Calculated properties

rev-vdW-DF2 gives Mo(CO)6(ads) → Mo(CO)5(ads) + CO(ads) on H-covered Mo(110), initial H coverage 11.4 atoms nm⁻² (slab area 1.75 × 10⁻¹⁴ cm² per cell) a dTS(Mo-C), breaking bond of 2.76 Å, an abs(ν_imag) at the TS, rigid slab of 100 1/cm, a transition-state net Bader charge of the adsorbate of -2.67 e and an E_ZPE(TS) − E_ZPE(IS) of -0.01 eV.